palladium cluster (n = 6) on a monolayer MoSe2 support, unreacted with the surface by PBEsol (remark: the same calculation in r2SCAN+rVV10 missed its lab check) => E(heaped or upright) − E(flat-lying) 0.01 eV
a free-standing (101) film of 6 cation layers cut from tetragonal (P42/nmc) Hf0.5Zr0.5O2, indexed on a 3.6 × 3.6 × 5.2 Å cell, Hf and Zr in alternate planes, 1×2 cell, bare, doped with 1 Si for Hf per 90 Å² cell, dopants in the middle layers by PBEsol on r2SCAN+rVV10 geometries (remark: not checked against measurements) => silicon doping energy ΔE for film + SiO2 (α-cristobalite) → doped film + HfO2 (monoclinic) 0.655 eV per Si
β-Si3N4(0001) with 6.0 Si-H and 6.0 NH per nm², surface Si atom (bonded to 3 N, and to O of the adsorbate; 0.1 Å below the adsorbate-free surface's top heavy atom) beside reacted O3 (split into OH (with H from the slab, on Si), O (on Si) and O (on N)), surface coverage 0.67 nm⁻² by HSE06 ΔSCF on r2SCAN+rVV10 geometries (remark: its lab check passed, but had no case like this; other products may be lower) => EB(Si 2p3/2) (adsorbate-free surface E_vac = 0, calibrated to one experimental line) 106.18 eV, Si 2p3/2 BE shift from the substrate signal 0.57 eV
niobium replacing one molybdenum atom 1.2 Å beneath the silicon-terminated (10-11) face of hexagonal MoSi2 by rev-vdW-DF2 => z(Nb) − z(top atoms of clean surface) -1.07 angstrom, shift of Nb from its lattice site 0.13 angstrom, distance from the niobium atom to its nearest silicon neighbor 2.56 angstrom, Bader effective charge of Nb 0.81 e, largest shift in a host atom's position 0.10 angstrom
diffusion of F along the Σ9 (221)[1-10] symmetric tilt grain boundary of fcc Ir by r2SCAN (remark: this method missed its lab check) => migration energy of the F–vacancy pair on Ir sites along [1-10] 1.72 eV, migration energy of the F–vacancy pair on Ir sites along [11-4] 2.28 eV, interstitial F Em ∥ [1-10] 0.16 eV, interstitial F Em ∥ [11-4] 2.85 eV
bare Mo(110), gain peak (mostly the antisymmetric deformation of CH3 bonded to N) in the infrared difference spectrum (after less before, reacting groups only, field normal to the surface, 20 cm-1 line width) of the step SiMe3(NMe2) → SiMe3* + NMe2*, 1.1 nm² cell by r2SCAN+rVV10 (remark: not checked against measurements; the product may have lower forms) => per-cell gain in infrared absorption intensity, given as that of one equally tall line 6.2 km/mol
tetragonal iridium oxide (P4_2/mnm), lithium diffusion by exchange with a vacancy, occupying the Ir lattice site, associated with a missing Ir atom by r2SCAN (remark: not checked against measurements; a structure wasn't relaxed in its final electronic state; activation energies built on it missed their lab check) => Em along [001] 4.30 eV, upper bound on the migration barrier within the (110) plane 4.79 eV, upper limit on the migration energy for diffusion in all three dimensions 5.23 eV
amorphous ternary oxide containing gallium and zinc in a mole ratio of 2 to 1, O atom (bonded to 3 Ga; to 4 Ga without the defect; 3.94 Å from the defect) at an O vacancy (charge +2; the missing O was bonded to 2 Ga and 1 Zn; nearest metals Ga at 1.9 Å, Ga at 2.2 Å, Zn at 2.5 Å, Ga at 3.4 Å and Ga at 3.5 Å) by r2SCAN (remark: not checked against measurements; a learned potential made the glass; without the cell's charged background, about 0.2 eV higher per unit of positive charge; with the core hole its sign may differ) => initial-state chemical shift of the O 1s binding energy from its mean in the defect-free film 0.80 eV, ΔEB(O 1s, initial state) with respect to the same site in the defect-free cell 0.57 eV
a-InGaZnO4 (low density, 5.53 g/cc), O atom (neighbours In at 2.08 Å (which has 6 O), In at 2.12 Å (5 O), In at 2.22 Å (6 O)), quenched sample no. 5, free of defects, convolved with a 1 eV broadening function, energies calibrated on the observed peak of ZnO by LAK with a full core hole on r2SCAN geometries (remark: such values missed their lab check; a learned potential made the glass) => O K-edge absorption onset at a cross section of 0.25 Mb 531.12 eV, center of mass of the O K-edge XAS spectrum between 528 and 548 eV 538.18 eV, O K-edge XANES peak energy (peak 1 of 3) 532.8 eV, absorption peak position E_peak at the O K edge (peak 2 of 3) 540.7 eV, photon energy at the 3rd of 3 O K-edge absorption maxima 544.3 eV
the gas-phase insertion Ti(CH3)Cl3 + SiCl2 → Ti(SiCl3)(CH3)Cl2 by PW6B95-D3(BJ)//ωB97X-D3(BJ) (remark: the same calculation in ωB97M-V missed its lab check on transition metals' reaction enthalpies) => enthalpy change of the reaction at 298 K -55.6 kJ/mol
zinc blende Si0.5Ge0.5, niobium on the silicon site, alloy with ordered site occupancies, energetically preferred defect structure taken separately for each charge by HSE06 (remark: not checked against measurements) => (0/+) donor level above the valence band 0.10 eV, linear pressure coefficient of ε(+1/0) − E_VBM 59 meV/GPa, pressure coefficient of EC − ε(+1/0) -77 meV/GPa
cleavage of Si2Cl6* into SiCl2SiCl3* + Cl* on a TaSi2(10-12) slab terminated by Si and pre-covered by 2.6 N(CH3)2 per nm², 1.53 nm² surface supercell by harmonic transition-state theory on RPBE//rev-vdW-DF2 (remark: may be too fast, as any rise to the separated fragments isn't counted) => log10(sr) at 300 °C, with sr the reactive sticking coefficient without blocking by the layer -18.6
α-cristobalite SiO2(101) with 2.4 OSiMe3 and 2.4 OH per nm², reaction O-H* + WF6 → O-WF5* + HF (first ligand exchange), 1.63 nm² cell by rev-vdW-DF2//r2SCAN+rVV10 (remark: r2SCAN+rVV10 missed its lab check on barriers) => ΔE‡ relative to the adsorbed reactants 1.02 eV, TS energy relative to isolated reactants 0.80 eV, reverse activation energy relative to the adsorbed products 1.04 eV, overall Ea (max. rise from any state to a later state, incl. desorption) 1.02 eV
ordered inverse spinel zinc orthostannate (P4_122), titanium on the zinc site, Wyckoff 4a site with 6 O neighbours, mean distance 2.13 Å, under the most favourable growth conditions, Δμ_Ti = -4.46 eV and Δμ_Zn = -0.48 eV relative to the elemental phases by r2SCAN with HSE06 band edges + a polaron self-interaction correction (remark: not checked against measurements) => ΔEf(q = +1) with the Fermi energy at the VBM -2.58 eV
trigonal ditungsten carbide (P-31m), N bound to the C vacancy, lowest-energy C site by RPBE on rescaled r2SCAN geometries (remark: not checked against measurements; the lowest interstitial has a host atom off its site, which may take a high barrier to reach; in the undisturbed crystal it would dissolve less, bind to vacancies more strongly and perhaps move faster; includes the vacancy's move to another kind of site) => log10 of the vacancy-to-host-atom ratio at which half of the nitrogen is trapped at 100 °C -14.6, log10 of the vacancy-to-host-atom ratio at which half of the nitrogen is trapped at 400 °C -7.9, log10 of the vacancy-to-host-atom ratio at which half of the nitrogen is trapped at 800 °C -4.8
zinc-blende GaAs (F-43m), As on Ga's site next to Te on As's site, in its lowest form at each charge by HSE06 => relaxation volume in charge state +1 with the Fermi level at the valence band maximum 15.6 Å3, relaxation volume in charge state +1 with the Fermi level at the conduction band minimum 34.4 Å3, gradient of formation energy against tensile biaxial strain, (001) plane, charge +1, p-type limit (EF at VBM) -81 meV/%, dE_f/dε for uniaxial stress ∥ [110] (ε > 0 in tension, q = +1, EF = E_VBM, min. over orientations) -55 meV/%, max. dE_f/dε over orientations (uniaxial stress ∥ [110], tensile ε > 0, q = +1, EF = E_VBM) -24 meV/%
amorphous ternary oxide containing indium and gallium in a mole ratio of 1 to 2, O atom (bonded to 1 In and 2 Ga; 3.13 Å from the defect) at interstitial H (charge -1; as a hydroxyl; nearest metals Ga at 2.4 Å, In at 2.7 Å, Ga at 2.8 Å, Ga at 3.1 Å and Ga at 3.2 Å) by LAK on r2SCAN geometries (remark: such values missed their lab check; a learned potential made the glass; metals trap two of the electrons, and in HSE06 such forms are almost never as stable as charge +1; includes a lasting rearrangement of the glass) => oxygen-17 quadrupolar coupling C_Q 4.80 MHz
CH3CH(CH3)OH(ads) → CH3C(CH3)OH(ads) + H(ads) on Ru(0001) with 0.6 nm⁻² of preadsorbed para-cymene, 1.59 nm² cell, cymene: p-cymene by RPBE//rev-vdW-DF2 (remark: any barrier to entering the layer is left out) => saddle-point energy with respect to the gaseous reactant 1.29 eV
protolytic ligand exchange Ta(N(CH3)2)5 + HI → Ta(N(CH3)2)4I + HN(CH3)2 in the gas phase by ωB97X-D3(BJ) => new Ta–I bond length in the first product 2.83 angstrom, Ta–I Mayer bond order in the first product (new bond) 0.92, Hirshfeld charge q(Ta) in the first product 0.68 e, H-N bond length in the second product (bond formed by the reaction) 1.01 angstrom, Mayer's bond order for the new hydrogen-nitrogen bond in the second-listed product 0.98
amorphous ternary oxide containing indium and zinc in a mole ratio of 1 to 2, Zn atom (bonded to 4 O at 1.93 to 2.04 Å), pristine structure from quench run 7 by r2SCAN (remark: such values missed their lab check; a learned potential made the glass) => QCC C_Q for Zn-67 -17.2 MHz, η (EFG) 0.62
amorphous ternary oxide containing indium and gallium in a mole ratio of 2 to 1, Ga atom (bonded to 5 O at 1.84 to 2.06 Å), pristine structure from quench run 6 by HSE06 on r2SCAN geometries (remark: such values missed their lab check; a learned potential made the glass) => ⁷¹Ga NMR quadrupolar coupling parameter C_Q 14.1 MHz
perovskite BaZrO3 with 4 Sn for Zr in 8 formula units, one quasi-random cell, stress-free by r2SCAN+rVV10 (remark: not checked against measurements) => E_form from 0.5 perovskite-type BaZrO3 and 0.5 perovskite-type BaSnO3 -69.1 meV per formula unit
aqueous-phase scission of the aluminum–arsenic bond in AlCl2(H2O)-AsH2 (a molecular model for AlAs) by HBr, with 3 extra explicit solvent waters and 1 molar etchant (already assembled), an alternative to the lowest-lying pathway found, new ligand first attaches to the metal center by PBE0-D3(BJ)/SMD//B3LYP-D4 (remark: this method missed its lab check; the metal has fewer neighbors than in many solids, so may react far more easily than its film; the metal may hold too few waters; ωB97M-V's barriers on metals are below measured ones) => Gibbs energy of activation at 25 °C taken as the largest increase from the reactants or any preceding minimum 46.2 kJ/mol
V_O in amorphous Ga-Zn-O (Ga:Zn = 5:1 at. ratio), N = 174 atoms, sample 4 by HSE06 + transition-state theory with r2SCAN prefactors (remark: a learned potential made the glass; not checked against measurements; corrected for the glass's own relaxation) => log10 defect diffusivity (cm²/s), 100 °C, EF at conduction band minimum, trapping at q = 0 -37.6